Relaxed structures from a DFT study of Au on Ga's site at the As core of the 30° Shockley partial in GaAs (F-43m)

They can include metastable forms and reference structures, such as a clean host or a free molecule. Learned potentials proposed many of the starting structures, and made any amorphous part.

The defect in the dipole's cell (As288AuGa287), relaxed in r2SCAN:
576
Lattice="21.4436 -19.6645 0.9696 20.3312 19.6645 -0.8532 0 0 16.0337" pbc="T T T"
As 12.515 9.447 -0.368
Ga 28.723 10.221 -0.287
As 17.194 6.133 -0.18
As 24.152 6.12 -0.152
Ga 26.457 6.934 -0.205
As 19.489 9.394 -0.164
As 26.427 9.385 -0.21
Ga 14.843 10.237 -0.234
Ga 21.804 10.204 -0.158
As 14.865 12.694 -0.208
Ga 24.113 13.471 -0.151
As 21.913 2.85 -0.067
Ga 17.253 3.682 -0.108
Ga 24.218 3.668 -0.096
Ga 19.514 6.94 -0.149
As 21.804 12.658 -0.124
Ga 17.194 13.497 -0.134
As 24.132 15.923 -0.076
Ga 22.023 0.398 0.049
As 17.256 15.951 -0.048
Ga 19.585 16.781 -0.022
As 19.721 -0.416 0.073
Ga 15.196 0.419 0.067
As 17.559 -3.685 0.22
Ga 26.861 -2.858 0.236
As 12.952 -0.458 0.167
Ga 12.981 -2.917 0.299
As 31.643 -3.58 0.393
Ga 10.727 -6.303 0.474
Ga 31.625 -6.062 0.492
As 10.751 -3.894 0.481
As 8.391 -7.011 0.596
Ga 6.095 -2.917 0.726
Ga 34.001 -2.804 0.858
As 6.13 -0.452 0.872
Ga 3.9 0.439 0.962
As 41.224 -0.421 1.095
Ga 38.934 0.414 1.158
As 4.231 2.879 1.184
Ga 6.62 3.67 1.207
As 34.162 -0.362 1.277
As 6.662 6.133 1.338
Ga 34.49 3.749 1.505
As 34.529 6.19 1.535
Ga 9.015 6.917 1.506
Ga 11.333 10.263 1.61
As 11.509 2.757 1.723
As 32.191 2.995 1.675
As 13.685 6.127 1.709
Ga 29.909 6.994 1.672
As 29.892 9.433 1.694
As 9.589 -0.616 1.778
As 27.623 6.132 1.79
Ga 16.006 6.945 1.806
As 16.004 9.405 1.783
As 22.962 9.387 1.842
Ga 18.327 10.214 1.838
Ga 25.271 10.199 1.804
As 25.264 12.65 1.834
As 18.433 2.858 1.92
As 25.382 2.854 1.912
Ga 13.76 3.664 1.858
Ga 20.744 3.67 1.925
Ga 27.679 3.677 1.851
As 20.68 6.122 1.863
Ga 22.992 6.934 1.853
As 18.342 12.671 1.873
Ga 20.66 13.487 1.892
As 30.041 -0.407 1.954
Ga 25.517 0.402 2.01
As 20.71 15.943 1.975
Ga 23.026 16.773 1.957
As 16.272 -0.415 2.124
As 23.217 -0.42 2.052
Ga 11.787 0.387 2.143
Ga 18.57 0.409 2.078
As 18.732 -16.787 2.206
Ga 21.045 -15.956 2.169
As 21.111 -13.501 2.246
Ga 23.434 -12.687 2.249
As 21.042 -3.685 2.195
Ga 16.404 -2.867 2.225
Ga 23.354 -2.871 2.194
Ga 16.5 -12.668 2.31
As 16.504 -10.218 2.335
As 23.455 -10.229 2.284
Ga 18.813 -9.404 2.29
Ga 25.781 -9.416 2.323
As 18.789 -6.952 2.277
As 25.769 -6.958 2.303
Ga 21.102 -6.138 2.258
As 14.113 -3.707 2.317
As 28.052 -3.677 2.284
Ga 30.373 -2.82 2.321
Ga 14.155 -6.159 2.357
Ga 28.094 -6.134 2.374
Ga 9.556 -3.002 2.414
Ga 32.169 0.655 2.377
As 30.459 -10.257 2.468
Ga 11.876 -9.441 2.468
As 11.861 -6.999 2.498
As 32.796 -6.925 2.533
Ga 7.236 -6.207 2.618
As 7.254 -3.765 2.673
Ga 7.499 0.413 2.742
Ga 35.138 -6.144 2.755
As 35.192 -3.687 2.841
Ga 37.548 -2.887 2.935
As 2.83 -0.426 2.972
Ga 0.548 0.421 3.032
As 37.789 -0.433 3.144
Ga 35.506 0.368 3.243
As 7.811 2.828 3.231
As 35.618 2.858 3.459
Ga 10.195 3.568 3.595
As 10.173 6.06 3.566
Ga 33.38 6.989 3.56
As 12.497 9.405 3.643
Ga 31.084 3.846 3.69
As 31.052 6.26 3.679
Ga 12.498 6.927 3.689
Ga 28.737 10.219 3.72
As 28.841 2.86 3.842
As 17.191 6.126 3.826
Ga 26.465 6.945 3.8
As 19.492 9.395 3.844
As 26.433 9.396 3.797
Ga 14.827 10.221 3.773
As 14.848 12.685 3.804
As 14.963 2.851 3.885
As 21.917 2.853 3.939
Ga 17.274 3.672 3.919
Ga 24.219 3.669 3.911
As 24.159 6.123 3.855
Ga 19.511 6.939 3.859
Ga 21.809 10.21 3.85
As 21.818 12.666 3.883
Ga 17.18 13.489 3.879
Ga 24.132 13.486 3.856
As 24.183 15.944 3.928
Ga 22.058 0.402 4.047
Ga 28.912 0.38 3.98
As 17.234 15.945 3.972
Ga 19.562 16.775 3.992
As 19.763 -0.417 4.072
As 26.626 -0.422 4.058
Ga 15.062 0.406 4.109
As 22.19 -16.782 4.163
Ga 17.58 -15.961 4.227
Ga 24.526 -15.955 4.169
As 17.575 -3.689 4.225
As 24.53 -3.692 4.221
Ga 19.877 -2.869 4.191
As 12.75 -0.468 4.24
As 17.642 -13.502 4.297
As 24.597 -13.5 4.253
Ga 19.954 -12.682 4.259
Ga 26.937 -12.696 4.306
As 19.968 -10.225 4.29
As 26.959 -10.23 4.338
Ga 22.286 -9.411 4.284
As 15.327 -6.964 4.346
As 22.266 -6.956 4.271
Ga 17.63 -6.141 4.284
Ga 24.588 -6.146 4.292
Ga 12.947 -2.905 4.325
Ga 26.848 -2.867 4.253
As 13.051 -10.24 4.438
Ga 15.35 -9.412 4.352
Ga 29.292 -9.412 4.449
As 29.302 -6.934 4.402
As 31.66 -3.58 4.398
Ga 10.67 -6.144 4.491
Ga 31.631 -6.064 4.499
As 10.637 -3.667 4.505
As 8.385 -6.999 4.606
Ga 6.171 -2.903 4.72
As 6.418 -0.439 4.814
Ga 34.041 -2.843 4.852
Ga 4.092 0.414 4.933
Ga 32.255 0.649 4.86
As 41.151 -0.424 5.124
Ga 38.864 0.417 5.199
As 4.256 2.872 5.189
Ga 6.609 3.673 5.232
As 34.379 -0.43 5.274
As 6.653 6.135 5.35
Ga 34.511 3.754 5.483
As 34.537 6.194 5.543
Ga 8.995 6.92 5.535
As 32.229 2.975 5.638
Ga 11.331 10.255 5.618
As 11.395 2.779 5.735
As 13.678 6.112 5.733
Ga 29.904 7.002 5.71
As 29.891 9.437 5.714
Ga 13.728 3.648 5.834
Ga 27.669 3.682 5.83
As 27.618 6.136 5.798
Ga 16.009 6.934 5.813
As 15.998 9.395 5.788
As 22.962 9.386 5.85
Ga 18.324 10.207 5.844
Ga 25.271 10.195 5.813
As 25.258 12.645 5.848
As 30.242 -0.351 5.948
As 18.452 2.856 5.937
As 25.374 2.854 5.922
Ga 20.758 3.671 5.939
As 20.683 6.123 5.87
Ga 22.994 6.934 5.858
As 18.343 12.664 5.877
Ga 20.663 13.485 5.894
Ga 23.033 16.78 5.948
Ga 25.48 0.401 6.049
As 20.717 15.942 5.971
As 16.307 -0.424 6.081
As 23.19 -0.423 6.079
Ga 18.597 0.407 6.055
As 18.719 -16.785 6.215
Ga 21.038 -15.954 6.179
As 21.038 -3.686 6.21
Ga 16.412 -2.875 6.224
Ga 23.349 -2.873 6.206
As 21.108 -13.499 6.253
Ga 16.506 -12.664 6.317
Ga 23.432 -12.678 6.259
As 16.505 -10.214 6.35
As 23.456 -10.222 6.29
Ga 18.813 -9.403 6.301
Ga 25.784 -9.412 6.332
As 25.779 -6.951 6.309
As 18.787 -6.95 6.292
Ga 21.099 -6.139 6.27
As 14.125 -3.721 6.307
As 28.076 -3.66 6.286
Ga 30.402 -2.784 6.319
Ga 11.633 0.382 6.293
Ga 11.877 -9.446 6.443
As 11.865 -7.005 6.44
Ga 14.164 -6.17 6.357
Ga 28.107 -6.124 6.38
As 30.456 -10.264 6.477
As 32.791 -6.932 6.543
Ga 7.228 -6.215 6.634
Ga 9.524 -3.01 6.63
As 7.226 -3.775 6.715
Ga 35.13 -6.147 6.774
As 35.175 -3.687 6.877
As 2.869 -0.418 6.908
Ga 7.351 0.434 6.944
Ga 37.525 -2.877 6.955
Ga 0.58 0.421 6.986
As 37.704 -0.417 7.198
As 9.517 -0.616 7.262
Ga 35.409 0.445 7.333
As 7.757 2.855 7.274
As 35.6 2.903 7.478
Ga 10.144 3.604 7.642
As 10.155 6.083 7.594
Ga 33.373 6.994 7.567
Ga 31.087 3.727 7.676
As 31.072 6.179 7.677
Ga 12.489 6.932 7.705
As 12.494 9.407 7.653
Ga 28.724 10.22 7.73
As 28.814 2.884 7.84
As 17.196 6.134 7.836
Ga 26.458 6.934 7.812
As 26.428 9.385 7.807
Ga 14.829 10.214 7.781
As 14.855 12.676 7.809
Ga 28.999 0.44 7.912
As 14.949 2.853 7.875
Ga 17.261 3.683 7.914
Ga 24.22 3.669 7.925
As 24.152 6.12 7.865
Ga 19.516 6.941 7.867
As 19.489 9.394 7.852
Ga 21.805 10.206 7.858
As 21.805 12.66 7.893
Ga 17.187 13.487 7.882
Ga 24.115 13.475 7.865
As 24.137 15.929 7.938
As 26.699 -0.41 8.033
As 21.916 2.85 7.956
As 17.25 15.943 7.967
Ga 19.58 16.777 7.993
As 19.725 -0.416 8.095
Ga 15.213 0.414 8.089
Ga 22.026 0.398 8.07
As 22.193 -16.783 8.163
Ga 17.579 -15.956 8.241
Ga 24.525 -15.956 8.167
As 17.561 -3.684 8.242
As 24.541 -3.686 8.225
Ga 19.866 -2.868 8.204
As 12.968 -0.457 8.183
As 17.643 -13.499 8.306
As 24.592 -13.5 8.257
Ga 19.955 -12.68 8.269
Ga 26.928 -12.696 8.32
As 19.972 -10.224 8.298
As 26.955 -10.231 8.348
Ga 22.289 -9.409 8.293
As 22.274 -6.954 8.277
Ga 17.62 -6.139 8.297
Ga 24.594 -6.141 8.298
Ga 12.985 -2.919 8.32
Ga 26.86 -2.858 8.251
As 13.03 -10.221 8.448
Ga 15.339 -9.412 8.366
As 15.313 -6.96 8.364
As 29.296 -6.937 8.411
As 31.643 -3.584 8.41
Ga 29.288 -9.414 8.456
Ga 10.73 -6.306 8.49
Ga 31.625 -6.067 8.508
As 10.756 -3.897 8.5
As 8.393 -7.012 8.611
Ga 6.1 -2.902 8.735
Ga 34 -2.806 8.875
As 6.138 -0.428 8.872
Ga 3.9 0.442 8.976
As 41.22 -0.424 9.109
Ga 38.932 0.412 9.172
As 4.214 2.885 9.207
As 34.162 -0.364 9.295
Ga 6.577 3.688 9.268
As 6.636 6.146 9.375
Ga 34.491 3.748 9.521
As 34.53 6.19 9.552
Ga 8.981 6.932 9.564
Ga 11.329 10.255 9.631
As 11.421 2.81 9.725
As 32.192 2.995 9.691
As 13.687 6.134 9.74
Ga 29.91 6.994 9.689
As 29.893 9.434 9.711
As 9.575 -0.624 9.788
Ga 13.735 3.678 9.835
As 27.624 6.133 9.807
Ga 16.016 6.946 9.824
As 16 9.403 9.801
Ga 25.271 10.199 9.82
As 18.426 2.857 9.944
As 25.385 2.853 9.93
Ga 20.742 3.671 9.947
Ga 27.681 3.677 9.868
As 20.68 6.123 9.88
Ga 22.993 6.934 9.87
As 22.962 9.387 9.858
Ga 18.325 10.212 9.854
As 25.263 12.649 9.85
As 18.339 12.669 9.889
Ga 20.658 13.485 9.908
As 30.042 -0.406 9.97
Ga 25.52 0.401 10.028
As 20.706 15.941 9.99
Ga 23.022 16.771 9.97
As 23.22 -0.422 10.07
Ga 11.756 0.396 10.112
Ga 18.573 0.409 10.1
As 18.726 -16.788 10.218
Ga 21.036 -15.955 10.18
As 21.045 -3.687 10.213
Ga 16.405 -2.865 10.248
Ga 23.357 -2.873 10.211
As 16.274 -0.41 10.15
As 21.109 -13.501 10.261
Ga 16.502 -12.67 10.327
Ga 23.431 -12.683 10.269
As 23.452 -10.226 10.299
Ga 18.815 -9.406 10.307
Ga 25.778 -9.414 10.342
As 18.792 -6.953 10.295
As 25.769 -6.956 10.318
Ga 21.104 -6.14 10.275
As 14.111 -3.696 10.343
As 28.051 -3.674 10.296
Ga 30.373 -2.818 10.335
As 16.506 -10.22 10.354
Ga 14.153 -6.155 10.38
Ga 28.093 -6.129 10.386
Ga 9.553 -3.012 10.431
Ga 32.17 0.655 10.393
As 30.449 -10.254 10.491
Ga 11.877 -9.441 10.485
As 11.861 -6.997 10.517
As 32.794 -6.932 10.549
Ga 7.235 -6.207 10.63
As 7.249 -3.765 10.683
Ga 35.136 -6.149 10.771
Ga 7.482 0.414 10.765
As 35.191 -3.69 10.857
Ga 37.546 -2.889 10.951
As 2.824 -0.428 10.982
Ga 0.543 0.42 11.045
As 37.79 -0.435 11.16
Ga 35.507 0.368 11.259
As 7.774 2.829 11.266
As 35.618 2.857 11.476
Ga 10.139 3.6 11.65
As 10.154 6.085 11.607
Ga 33.381 6.989 11.578
Ga 31.086 3.846 11.707
As 31.053 6.261 11.696
Ga 12.488 6.93 11.721
As 12.494 9.409 11.665
Ga 28.738 10.222 11.736
As 17.189 6.129 11.846
Ga 26.466 6.946 11.817
As 26.433 9.397 11.814
Ga 14.826 10.221 11.793
As 14.847 12.685 11.821
As 14.907 2.861 11.89
As 28.844 2.861 11.859
Ga 17.242 3.677 11.931
Ga 24.22 3.669 11.928
As 24.16 6.123 11.871
Ga 19.512 6.938 11.877
As 19.49 9.393 11.86
Ga 21.807 10.207 11.866
As 21.814 12.663 11.899
Ga 17.179 13.489 11.897
Ga 24.127 13.48 11.872
As 24.173 15.936 11.942
Ga 28.914 0.38 11.997
As 21.917 2.852 11.957
As 17.234 15.945 11.989
Ga 19.562 16.775 12.009
As 19.765 -0.418 12.091
As 26.628 -0.422 12.075
Ga 15.046 0.416 12.126
Ga 22.06 0.401 12.065
As 22.17 -16.783 12.175
Ga 17.579 -15.962 12.244
Ga 24.493 -15.95 12.179
As 17.577 -3.689 12.244
As 24.532 -3.693 12.238
Ga 19.879 -2.87 12.208
As 12.716 -0.409 12.244
As 17.643 -13.504 12.314
As 24.587 -13.496 12.274
Ga 19.954 -12.683 12.276
Ga 26.924 -12.685 12.347
As 19.969 -10.226 12.308
Ga 22.286 -9.412 12.303
As 22.268 -6.957 12.288
Ga 17.632 -6.141 12.301
Ga 24.589 -6.146 12.31
Ga 12.929 -2.872 12.338
Ga 26.849 -2.866 12.269
As 26.953 -10.22 12.358
Ga 15.351 -9.412 12.37
As 15.329 -6.963 12.364
As 29.297 -6.918 12.414
As 31.66 -3.576 12.413
As 13.052 -10.239 12.456
Ga 29.283 -9.389 12.462
Ga 10.67 -6.139 12.509
Ga 31.63 -6.058 12.512
As 10.63 -3.659 12.528
As 8.384 -6.995 12.621
Ga 6.159 -2.919 12.731
As 6.396 -0.466 12.821
Ga 34.041 -2.841 12.867
Ga 4.08 0.412 12.942
Ga 32.255 0.651 12.877
As 41.152 -0.425 13.141
Ga 38.865 0.416 13.216
As 4.215 2.871 13.186
As 34.38 -0.428 13.29
Ga 6.558 3.668 13.273
As 6.662 6.138 13.368
Ga 34.513 3.754 13.5
As 34.538 6.194 13.561
Ga 9.002 6.965 13.588
Ga 11.329 10.272 13.638
As 32.231 2.975 13.656
Ga 29.904 7.003 13.727
As 29.891 9.44 13.731
As 11.343 2.79 13.751
Ga 27.671 3.682 13.846
As 13.673 6.128 13.761
As 27.618 6.137 13.815
Ga 16.006 6.939 13.834
As 16 9.399 13.807
Ga 25.269 10.194 13.83
As 18.436 2.857 13.944
As 25.376 2.854 13.938
Ga 13.683 3.664 13.875
Ga 20.747 3.67 13.95
As 20.681 6.122 13.887
Ga 22.994 6.933 13.875
As 22.96 9.384 13.866
Ga 18.326 10.208 13.86
As 25.256 12.643 13.865
As 18.344 12.666 13.894
Ga 20.663 13.485 13.911
As 30.243 -0.35 13.965
As 20.717 15.942 13.989
Ga 23.033 16.777 13.966
As 16.295 -0.419 14.094
As 23.192 -0.424 14.096
Ga 18.587 0.408 14.068
Ga 25.482 0.401 14.066
As 18.716 -16.785 14.235
Ga 21.032 -15.954 14.197
As 21.04 -3.687 14.227
Ga 16.407 -2.871 14.236
Ga 23.351 -2.874 14.223
As 21.105 -13.499 14.273
Ga 16.507 -12.666 14.334
Ga 23.427 -12.679 14.28
As 23.455 -10.221 14.31
Ga 18.815 -9.404 14.318
As 18.789 -6.952 14.308
As 25.778 -6.947 14.328
Ga 21.101 -6.14 14.287
As 14.115 -3.707 14.312
As 28.076 -3.656 14.304
Ga 30.402 -2.782 14.335
Ga 11.577 0.396 14.343
As 16.507 -10.216 14.366
Ga 25.783 -9.407 14.354
Ga 14.159 -6.161 14.368
Ga 28.106 -6.118 14.397
As 30.449 -10.227 14.483
Ga 11.877 -9.444 14.46
As 11.864 -7.002 14.457
As 32.792 -6.918 14.557
Ga 7.226 -6.214 14.651
As 7.219 -3.777 14.731
Ga 9.514 -2.995 14.653
Ga 35.133 -6.14 14.791
As 35.177 -3.681 14.893
As 2.869 -0.421 14.926
Ga 37.528 -2.874 14.972
Ga 0.581 0.421 15.005
Ga 7.281 0.428 14.953
As 37.706 -0.415 15.216
As 7.737 2.803 15.212
As 9.473 -0.606 15.288
Ga 35.411 0.446 15.35
As 35.602 2.904 15.497
As 10.192 6.096 15.559
Ga 33.373 6.994 15.584
Ga 31.087 3.728 15.692
As 31.072 6.18 15.694
Ga 12.466 6.979 15.724
Au 10.113 3.562 15.799
Ga 28.999 0.44 15.929
As 14.94 2.859 15.894
As 28.815 2.884 15.857
As 26.699 -0.41 16.051
As 22.192 -16.784 16.182
Ga 24.524 -15.959 16.184
As 24.541 -3.684 16.244
Ga 19.863 -2.867 16.217
Ga 17.581 -15.957 16.261
As 17.642 -13.499 16.325
As 24.595 -13.502 16.274
Ga 19.953 -12.681 16.287
Ga 26.935 -12.699 16.331
As 19.972 -10.225 16.317
Ga 22.289 -9.409 16.312
As 22.274 -6.954 16.296
Ga 17.619 -6.138 16.31
Ga 24.594 -6.14 16.317
As 26.958 -10.232 16.365
Ga 15.339 -9.411 16.378
As 15.312 -6.959 16.373
As 29.296 -6.93 16.431
As 13.03 -10.22 16.464
Ga 29.29 -9.406 16.473
